Pb2HfTiO6 (Amm2)
functional: PBEsol
formation energy: -2.5 eV/atom

Gd2Mn12As3P4 (P-6)
functional: PBE+U
formation energy: -0.5 eV/atom

trigonal ScGe2GaTe5 (P3m1)
functional: rev-vdW-DF2
formation energy: -0.4 eV/atom

tetragonal CdHgSnSe4 (I-4)
functional: PBE+D3(BJ)
remark: doubtful: it includes the strain energy of another functional's geometry
formation energy: -0.4 eV/atom

trigonal Ti2HfCN2 (P3m1)
functional: PBE
formation energy: -1.5 eV/atom

NbMo3S6Se2 (P3m1)
functional: PBE+D3(BJ)
formation energy: -1.0 eV/atom

rhombohedral Al7P4As3 (R3m), ordered, space group R3m, 14% unlike pairs
functional: PBE
formation energy: -0.6 eV/atom

triclinic TiSi2GeO8 (P-1)
functional: MACE-MPA-0 (machine-learned potential)
formation energy: -2.6 eV/atom

rhombohedral ordered In0.5Al0.5As0.5Sb0.5 (R3m)
functional: LDA
formation energy: -0.2 eV/atom

α-Si3N4
functional: PBE+D3
remark: doubtful: it includes the strain energy of another functional's geometry
formation energy: -1.2 eV/atom
measured: formation enthalpy -828.9 kJ/mol (α)

orthorhombic InBN2 (Pmmn)
functional: rev-vdW-DF2
formation energy: -0.1 eV/atom

SnCP2H5I3 (Amm2)
functional: PET-OMAD-S (machine-learned potential)
remark: doubtful: it relaxed to a cell whose proportions differ from the given one's by over 8%
formation energy: 0.0 eV/atom